At the LAK on r2SCAN geometries level, an In atom (bonded to 6 O; 3.16 Å from the defect) at an O vacancy holding one H (charge +1; as H on metal; the missing O was bonded to 2 In and 1 Ga; nearest metals Ga at 1.9 Å, In at 2.3 Å, In at 2.6 Å, In at 3.2 Å and In at 3.4 Å) in amorphous In-Ga oxide (In:Ga = 2:1) (remark: such values missed their lab check, which had only other elements; a learned potential made the glass) shows a QCC C_Q for In-115 of 300 MHz.